DFT-PBEsol predicts that the (100) surface of CaMnFeAs2 (I-4m2) (5.7 Å film) has a mean nearest-neighbour (NN) spacing of 2.466 angstrom, a film thickness measured between the outermost atomic centers of 4.140 angstrom and a smallest interatomic separation of 2.295 angstrom.
DFT-PBEsol predicts that the hexagonal TiW$_2$CN$_2$ (11-20) surface (P-6m2) (d$_{slab}$ = 5.7 Å) has a mean nearest-neighbour (NN) spacing of 2.049 angstrom, a film thickness measured between the outermost atomic centers of 4.150 angstrom and a smallest interatomic separation of 1.964 angstrom.
DFT-PBEsol gives the tetragonal SrAl$_4$ (100) surface (I4/mmm) (d$_{slab}$ = 4.4 Å) a mean nearest-neighbour (NN) spacing of 2.810 angstrom, a film thickness measured between the outermost atomic centers of 2.435 angstrom and a smallest interatomic separation of 2.635 angstrom.
DFT-PBEsol gives the monoclinic ordered Zr$_{0.5}$Ti$_{0.5}$Si (010) surface (P2$_1$/m) (d$_{slab}$ = 3.7 Å) a mean nearest-neighbour (NN) spacing of 2.521 angstrom, a film thickness measured between the outermost atomic centers of 2.086 angstrom and a smallest interatomic separation of 2.382 angstrom.
DFT-PBE predicts that a (10-10)-oriented surface of trigonal PdTe$_2$ (palladium ditelluride) (P-3m1) (d$_{slab}$ = 14.1 Å) has a mean nearest-neighbour (NN) spacing of 2.690 angstrom, a film thickness measured between the outermost atomic centers of 12.93 angstrom and a smallest interatomic separation of 2.683 angstrom.
DFT-PBEsol predicts that the rhombohedral elemental antimony (0001) surface (R-3m) (d$_{slab}$ = 14.7 Å) has a mean nearest-neighbour (NN) spacing of 2.914 angstrom, a film thickness measured between the outermost atomic centers of 12.63 angstrom and a smallest interatomic separation of 2.913 angstrom.
DFT-PBEsol gives the tetragonal tin difluoride (001) surface (d$_{slab}$ = 12.4 Å) a mean nearest-neighbour (NN) spacing of 2.074 angstrom, a film thickness measured between the outermost atomic centers of 12.01 angstrom and a smallest interatomic separation of 2.070 angstrom.
DFT-PBEsol predicts that the monoclinic ordered W$_{0.5}$Mo$_{0.5}$Si$_2$ (100) surface (C2/m) (d$_{slab}$ = 7.8 Å) has a mean nearest-neighbour (NN) spacing of 2.535 angstrom, a film thickness measured between the outermost atomic centers of 6.316 angstrom and a smallest interatomic separation of 2.524 angstrom.
DFT-PBEsol predicts that the (11-20) surface of HgZnSSe (R3m) (8.1 Å film) has a mean nearest-neighbour (NN) spacing of 2.362 angstrom, a film thickness measured between the outermost atomic centers of 6.640 angstrom and a smallest interatomic separation of 2.257 angstrom.
DFT-PBE gives the (001) surface of ZnWO4 (P2/c) (10.0 Å film) a mean nearest-neighbour (NN) spacing of 1.837 angstrom, a film thickness measured between the outermost atomic centers of 9.615 angstrom and a smallest interatomic separation of 1.789 angstrom.
rev-vdW-DF2 gives a two-dimensional crystal of orthorhombic PbO (plumbous oxide) (Pmn2$_1$) (2 ML) a mean nearest-neighbour (NN) spacing of 2.246 angstrom, a vertical distance between the top and bottom atoms of 8.894 angstrom and an average layer-to-layer distance of 6.108 angstrom.
DFT-PBE gives the (110) surface of Hf2RuNi (Fm-3m) (11.4 Å film) a mean nearest-neighbour (NN) spacing of 2.716 angstrom, a film thickness measured between the outermost atomic centers of 9.164 angstrom and a smallest interatomic separation of 2.611 angstrom.
DFT-PBE gives the trigonal ScCuS$_2$ (11-20) surface (P3m1) (d$_{slab}$ = 3.8 Å) a mean nearest-neighbour (NN) spacing of 2.303 angstrom, a film thickness measured between the outermost atomic centers of 2.431 angstrom and a smallest interatomic separation of 2.253 angstrom.
PBE+D3(BJ) gives a sheet of Sb2GaP2As (Cm) (1 layer) a mean nearest-neighbour (NN) spacing of 2.476 angstrom, a vertical distance between the top and bottom atoms of 8.367 angstrom, a unit-cell parameter a of 3.803 angstrom and a lattice constant b of 17.01 angstrom.
DFT-PBE predicts that the (100) surface of Sc5AlN6 (C2/m) (20.1 Å film) has a mean nearest-neighbour (NN) spacing of 2.172 angstrom, a film thickness measured between the outermost atomic centers of 17.71 angstrom and a smallest interatomic separation of 2.102 angstrom.
DFT-r2SCAN predicts that the monoclinic SnGeSiN$_4$ (010) surface (P2$_1$/m) (d$_{slab}$ = 6.3 Å) has a mean nearest-neighbour (NN) spacing of 1.755 angstrom, a film thickness measured between the outermost atomic centers of 5.202 angstrom and a smallest interatomic separation of 1.619 angstrom.
DFT-PBEsol predicts that a (100)-oriented surface of tetragonal LiFeAs (lithium iron arsenide) (P4/nmm) (d$_{slab}$ = 9.3 Å) (remark: doubtful) has a mean nearest-neighbour (NN) spacing of 2.412 angstrom, a film thickness measured between the outermost atomic centers of 7.657 angstrom and a smallest interatomic separation of 2.255 angstrom.
DFT-PBEsol predicts that the L10 NiPd (110) surface (P4/mmm) (d$_{slab}$ = 3.8 Å) has a mean nearest-neighbour (NN) spacing of 2.451 angstrom, a film thickness measured between the outermost atomic centers of 1.992 angstrom and a smallest interatomic separation of 2.409 angstrom.
DFT (LDA) predicts that the NiAs-type palladium monoantimonide (10-10) surface (d$_{slab}$ = 10.5 Å) has a mean nearest-neighbour (NN) spacing of 2.665 angstrom, a film thickness measured between the outermost atomic centers of 8.998 angstrom and a smallest interatomic separation of 2.649 angstrom.
DFT-PBE predicts that the gamma-TiCu (110) surface (d$_{slab}$ = 6.6 Å) has a mean nearest-neighbour (NN) spacing of 2.558 angstrom, a film thickness measured between the outermost atomic centers of 4.374 angstrom and a smallest interatomic separation of 2.539 angstrom.
PBE+D3(BJ) predicts that a two-dimensional crystal of monoclinic ordered MoSe$_{0.5}$S$_{1.5}$ (Cm) (2 ML) has a mean nearest-neighbour (NN) spacing of 2.420 angstrom, a vertical distance between the top and bottom atoms of 9.624 angstrom and an average layer-to-layer distance of 6.160 angstrom.
DFT (LDA) predicts that the (010) surface of GeSi2N4 (P21/m) (7.4 Å film) has a mean nearest-neighbour (NN) spacing of 1.696 angstrom, a film thickness measured between the outermost atomic centers of 6.464 angstrom and a smallest interatomic separation of 1.599 angstrom.
DFT-PBEsol gives a (001) film of CaSi (about 10 Å thick, with Sc for the outermost Ca) a mean nearest-neighbour (NN) spacing of 2.677 angstrom, a vertical distance between the top and bottom atoms of 7.939 angstrom and a minimum distance d$_{min}$ from a substitution site to any atom in the rest of the slab of 2.825 angstrom.
DFT-PBEsol predicts that the tetragonal Ta$_2$Ga$_3$ (100) surface (P4/m) (d$_{slab}$ = 9.5 Å) has a mean nearest-neighbour (NN) spacing of 2.661 angstrom, a film thickness measured between the outermost atomic centers of 8.043 angstrom and a smallest interatomic separation of 2.583 angstrom.